First-principles data

Calculations on MgZn5O6 (space group R3) (+2% biaxial strain in the (0001) plane) with vdW-DF-cx yield a hole effective mass mh* harmonically averaged over directions of 0.583 m_e.

With PBE, we obtain for skutterudite NiAs3 a ΔHf of -0.13 eV/atom.

Calculations on AlNbO4 (space group Cmmm) with MACE-MPA-0 (machine-learned potential) yield a ΔHf of -2.86 eV/atom.

Calculations on rhombohedral double perovskite Ba2LaIrO6 with PBE yield a D(E) averaged from about 0.2 eV below to about 0.2 eV above EF of 0.362 states/eV per atom, a degree of spin polarisation around EF of -96.70 % and a highest spin moment of any atom of 0.868 μ_B.

Calculations on Ga3InSb4 (space group P-43m) with PBEsol yield a mean atomic volume of 30.1 Å³ per atom.

With PBEsol, we obtain for an ultrathin sheet of NbSnSe4 (at the lattice parameters of VSnSe4) (remark: doubtful) a D(E) averaged from about 0.2 eV below to about 0.2 eV above EF of 0.367 states/eV per atom.

With LDA, we obtain for Mg2Hg2SSeTe2 (space group P4mm) (remark: doubtful: it includes the strain energy of another functional's geometry) a ΔHf of -0.53 eV/atom.

With r2SCAN, we obtain for In4BP5 (space group Cm) ((001) plane strained biaxially by +2%, remaining dimensions unchanged) an electron band mass of 0.29 m_e.

Calculations on TlGaBi2 (space group P4/mmm) (at 1.5 GPa) with revPBE yield a calculated E_gap of 0.00 eV.

With r2SCAN, we obtain for rutile MgF2 (space group P4_2/mnm) (-2% (001) biaxial strain) a calculated E_gap of 7.94 eV. Measurements on unstrained MgF2 (P42/mnm) find an optical gap of 11.8 eV (single crystal).

With LDA, we obtain for Ag2ZnSiO4 (space group P-3m1) a D(E) averaged from about 0.2 eV below to about 0.2 eV above EF of 0.460 states/eV per atom.

With HSE06, we obtain for ScAlO3 (space group P6_3/mmc) a calculated E_gap of 5.94 eV.

With PBEsol, we obtain for Na2Sb4O11 (space group R-3c) ((10-10) plane strained biaxially by +2%, remaining dimensions unchanged) a total energy per atom referenced to zero strain of 9.090 meV per atom and an average in-plane normal stress (+ tensile, − compressive) of 5.894 GPa.

With PBE, we obtain for TaWMo2Se8 (space group Pmm2) (+1% (010) biaxial strain) (remark: doubtful) a D(E) averaged from about 0.4 eV below to about 0.4 eV above EF of 0.264 states/eV per atom.

With revPBE, we obtain for an ultrathin sheet of Sb2SeTe2 (under an in-plane biaxial strain of +1%) a calculated min. direct gap of 0.905 eV.

Calculations on Ba2TiZrO6 (space group P4/mmm) with r2SCAN yield a unit cell dimension a of 5.781 Å, a c of 4.125 Å, a density of 6.142 g/cm3, a mean nearest-neighbour (NN) spacing of 2.185 Å, a minimum first-shell distance around Ti of 1.977 Å and a d_max from Ti to its first coordination shell of 2.062 Å.

With MEAM (force field), we obtain for MnFe4 (space group I4/mmm) (-2% (001) biaxial strain) a mean atomic volume of 11.8 Å³ per atom.

Calculations on 1T-PtS2 (space group P-3m1) (at the lattice parameters of PtSe2) with PBE+D3(BJ) yield a softest optical mode frequency at q = 0 (negative if unstable) of 250.6 cm-1.

With r2SCAN, we obtain for Pb2HfTiO6 (space group P4mm) (-1.5% (100) biaxial strain) a hole effective mass mh* harmonically averaged over directions of 0.543 m_e, a total energy per atom referenced to zero strain of 4.547 meV per atom and an average in-plane normal stress (+ tensile, − compressive) of -3.686 GPa.

With PBE, we obtain for Ga3Al5As8 (space group P3m1) (-2.4% biaxial strain in the (11-20) plane) a hole effective mass mh* harmonically averaged over directions of 0.211 m_e, a total energy per atom referenced to zero strain of 12.05 meV per atom and an average in-plane normal stress (+ tensile, − compressive) of -3.392 GPa.

With PBE+D3(BJ), we obtain for In2Te3 (space group Imm2) (+1% uniaxial strain along [001]) a total energy per atom referenced to zero strain of 0.256 meV per atom and a tension-positive uniaxial stress of 0.232 GPa.

Calculations on CuGaAsCl (space group Cc) (ε = +1.5% along [010], all other strain components zero) with PBE yield a total energy per atom referenced to zero strain of 1.110 meV per atom and a tension-positive uniaxial stress of 1.072 GPa.

With PW91, we obtain for WTi3O8 (space group C222) (+3% biaxial strain in the (010) plane) (remark: doubtful: the average over energy may be far from the value at the Fermi level itself, and can even change the other way) a D(E) averaged from about 0.4 eV below to about 0.4 eV above EF of 0.478 states/eV per atom and a degree of spin polarisation around EF of 30.38 %.

With r2SCAN, we obtain for AgZnH2 (space group P4/mmm) a mean atomic volume of 11.5 Å³ per atom.